Computed values

Task: estimate the GGA-PBE result for 3R-copper indium oxide (+1.6% biaxial strain in the (10-10) plane).
Answer: energy relative to the unstrained cell 5.204 meV/atom and mean in-plane stress, positive in tension 3.745 GPa

Q: What does GGA-PBEsol give for SnCu3 (space group No. 194) (+1.5% uniaxial strain along [1-100])?
A: The uniaxial stress, positive in tension is 0.973 GPa.